Simulation summary

Compound	Space group	System	Functional	Result
hexagonal dicobalt germanide	P6<sub>3</sub>/mmc	-	GGA-PBEsol	N(E) within ~0.2 eV of E<sub>F</sub> 1.053 states/eV per atom
trigonal Al<sub>5</sub>InN<sub>6</sub>	P31m	constrained to the GaAl<sub>5</sub>N<sub>6</sub> lattice	r²SCAN	mean NN distance 1.872 Å; mean bond length between the In site and its 4 nearest neighbours 2.109 Å